hydrogen interstitial near the interface between orthorhombic HfO2(100) and amorphous Al2O3, z = 0.2 Å into a-Al2O3 (z = 0 at interface 1), nearest bonded atoms 1 O at q = +1 and 2 Al at q = -1 | HISS (remark: one site in one model; a metastable level in HSE06; the H stays a proton, with its electrons on the stack's own atoms; the same calculation in HSE06 missed its lab check) | (+1/0) charge transition level above the VBM of orthorhombic HfO2 6.17 eV
hydrogen interstitial near the interface between orthorhombic HfO2(100) and amorphous SiO2, z = 1.8 Å into a-SiO2 (z = 0 at interface 1), nearest bonded atoms 1 O at q = +1 and 1 Si at q = -1 | HISS (remark: one site in one model; a metastable level in HSE06; the H stays a proton, with its electrons on the stack's own atoms; the same calculation in HSE06 missed its lab check) | (+1/0) charge transition level above the VBM of orthorhombic HfO2 5.81 eV | (0/-1) charge transition level above the VBM of orthorhombic HfO2 2.93 eV